First-principles data

With LAK, we obtain for PbCdTe2 (P4/mmm) (remark: doubtful) a DOS near EF (about ±0.2 eV) of 0.170 states/eV per atom.